First-principles data

| compound | space group | case | method | result | expt. |
|---|---|---|---|---|---|
| MgZnGeO4 | P4122 | at 300 K | r²SCAN | lattice thermal conductivity along the a axis 12 W/m·K; lattice thermal conductivity κ_l in the b direction 12 W/m·K; lattice thermal conductivity κ_l in the c direction 13 W/m·K | - |
| hexagonal Lu2O3 | - | evaluated at temperature T = 300 K | r²SCAN | lattice thermal conductivity along the a axis 5.0 W/m·K; lattice thermal conductivity κ_l in the b direction 5.0 W/m·K; lattice thermal conductivity κ_l in the c direction 4.6 W/m·K | Lu2O3 (Ia-3): thermal conductivity = 12.6 W/(m K) (single crystal, undoped); Lu2O3 (bixbyite, Ia-3): thermal conductivity = 12.6 W/(m K) |
| hexagonal Y3AgSiS7 | P63 | evaluated at temperature T = 300 K | r²SCAN | lattice thermal conductivity along the a axis 1.2 W/m·K; lattice thermal conductivity κ_l in the b direction 1.2 W/m·K; lattice thermal conductivity κ_l in the c direction 2.7 W/m·K | - |
| Lu2MgS4 | Fd-3m | at 600 K | r²SCAN | phonon thermal conductivity 4.1 W/m·K; lattice thermal conductivity without isotope scattering 4.1 W/m·K; lattice thermal conductivity κ_L for 100 nm grains 2.3 W/m·K; lattice thermal diffusivity (D_lat) 2.3 mm²/s; C_V 1.73 MJ/(m³ K); anharmonic linewidth/frequency (heat-capacity-weighted, %) 2.5 | - |
| monoclinic MgP2O6 | C2/c | evaluated at temperature T = 600 K | r²SCAN | lattice thermal conductivity along the a axis 1.4 W/m·K; lattice thermal conductivity κ_l in the b direction 1.6 W/m·K; lattice thermal conductivity κ_l in the c direction 1.4 W/m·K | - |
| orthorhombic CrUO4 | Pbcn | evaluated at temperature T = 600 K | r2SCAN+U | lattice thermal conductivity along the a axis 6.1 W/m·K; lattice thermal conductivity κ_l in the b direction 3.5 W/m·K; lattice thermal conductivity κ_l in the c direction 5.6 W/m·K | - |
| orthorhombic Rb2P2S6 | Immm | evaluated at temperature T = 300 K | r2SCAN+rVV10 | phonon thermal conductivity 0.86 W/m·K; lattice thermal conductivity without isotope scattering 0.87 W/m·K; lattice thermal conductivity κ_L for 100 nm grains 0.74 W/m·K; lattice thermal diffusivity (D_lat) 0.64 mm²/s; C_V 1.35 MJ/(m³ K); anharmonic linewidth/frequency (heat-capacity-weighted, %) 4.8 | - |
| monoclinic CsPaOS2 | P21/m | evaluated at temperature T = 300 K | r2SCAN+rVV10 | lattice thermal conductivity along the a axis 0.63 W/m·K; lattice thermal conductivity κ_l in the b direction 2.2 W/m·K; lattice thermal conductivity κ_l in the c direction 0.34 W/m·K | - |
| alpha-AgGaO2 | R-3m | at 300 K | r²SCAN | phonon thermal conductivity 23 W/m·K; lattice thermal conductivity without isotope scattering 24 W/m·K; lattice thermal conductivity κ_L for 100 nm grains 15 W/m·K; lattice thermal diffusivity (D_lat) 8.4 mm²/s; C_V 2.75 MJ/(m³ K); anharmonic linewidth/frequency (heat-capacity-weighted, %) 1.5 | - |
| orthorhombic Ca5VN5 | Pbcm | evaluated at temperature T = 300 K | r²SCAN | phonon thermal conductivity 4.3 W/m·K; lattice thermal conductivity without isotope scattering 4.4 W/m·K; lattice thermal conductivity κ_L for 100 nm grains 3.2 W/m·K; lattice thermal diffusivity (D_lat) 2.0 mm²/s; C_V 2.16 MJ/(m³ K); anharmonic linewidth/frequency (heat-capacity-weighted, %) 2.1 | - |
| monoclinic Ca2Ta2O7 | C2/m | evaluated at temperature T = 300 K | r²SCAN | lattice thermal conductivity along the a axis 5.7 W/m·K; lattice thermal conductivity κ_l in the b direction 4.3 W/m·K; lattice thermal conductivity κ_l in the c direction 5.0 W/m·K | - |
| triclinic Ba2Te3 | P-1 | evaluated at temperature T = 300 K | r2SCAN+rVV10 | phonon thermal conductivity 1.2 W/m·K; lattice thermal conductivity without isotope scattering 1.2 W/m·K; lattice thermal conductivity κ_L for 100 nm grains 0.91 W/m·K; lattice thermal diffusivity (D_lat) 1.2 mm²/s; C_V 0.98 MJ/(m³ K); anharmonic linewidth/frequency (heat-capacity-weighted, %) 4.9 | - |